First-principles data

* Ba2Co(AsO4)2 [P-1]: r²SCAN+U shear modulus 25.7 GPa, Young's modulus 67.2 GPa, Poisson ratio 0.31, density 4.74 g/cm³, hydrostatic bulk modulus 55.0 GPa, universal anisotropy index 1.2
* YCuMo2O8 [P1]: r²SCAN electron density of states mass 2.7 m_e, effective density of conduction states at 300 K 1.1e+20 per cm³, distance to the next conduction band 0.53 eV, hole mass 3.6 m_e, hole density of states mass 3.4 m_e, effective density of valence states at 300 K 1.6e+20 per cm³
* C12H17N3O2 [P-1]: HSE calculated band gap 3.68 eV
* Ti3IrSe6 [R-3]: r²SCAN mean Bader charge (Ti) 1.60 e, mean Bader charge (Ir) 0.17 e, mean Bader charge (Se) -0.83 e